formula & space group & theory & result \\
\hline
Mn4OF6 & P63mc & r2SCAN+U & volume 11.6 Å³ per atom \\
BaHCl$_3$ & P2$_1$/c & r2SCAN+rVV10 shifted to the HSE06 gap & onset of direct absorption at 1 per μm 7.05 eV; computed onset above band gap 0.21 eV; onset of direct absorption at 10 per μm 7.38 eV; direct absorption at 589 nm 0.00 per μm; efficiency of an ideal solar cell 0.5 μm thick by direct absorption 0.0 % \\
intermetallic Sc$_2$Pd$_5$Cu & Pbam & r2SCAN & mean Bader basin volume (Sc) 9.8 Å³; mean Bader basin volume (Pd) 17.9 Å³; mean Bader basin volume (Cu) 13.2 Å³ \\
half-Heusler ZrNiSb & - & r2SCAN & permittivity at 633 nm (ε1) 14; permittivity at 633 nm (ε2) 5.2 \\
C20H22N2O10 & P-1 & r2SCAN+rVV10 & elastic constant (C24) -4.4 GPa; elastic constant (C25) 0.7 GPa; elastic constant (C26) -13.5 GPa; elastic constant (C34) 1.6 GPa; elastic constant (C35) 0.6 GPa; elastic constant (C36) -2.5 GPa \\
potassium plutonium chloride (K$_2$PuCl$_5$) & Pnma & r2SCAN+rVV10 & electron density of states mass 8.8 m_e; effective density of conduction states at 300 K 6.6e+20 per cm³; distance to the next conduction band of its spin 0.00 eV; distance to the conduction bottom of the other spin 1.61 eV; hole density of states mass 23 m_e; effective density of valence states at 300 K 2.8e+21 per cm³ \\
intermetallic Pd$_8$Ga$_2$Sn & C2/m & r2SCAN & volume 15.3 Å³ per atom \\
intermetallic Co$_3$InSn$_5$ & C2/m & r2SCAN & formation energy 0.08 eV per atom \\